Calculated properties

With r²SCAN+U, we obtain for V8O9 (#8) a formation enthalpy of -2.21 eV/atom.